DFT results

6-cation-layer (01-11) free-standing slab of La2O3 in the hexagonal P-3m1 phase, indexed on a 3.9 × 3.9 × 6.1 Å cell, 2×1 supercell, 1 O per face each replaced by 2 Cl, per 55 Å² cell
functional: r2SCAN+rVV10
remark: not checked against measurements
mean cation–O bond length for 4-coordinate O at the surface: 2.44 Å
average Bader charge of 4-fold coordinated surface O: -1.37 e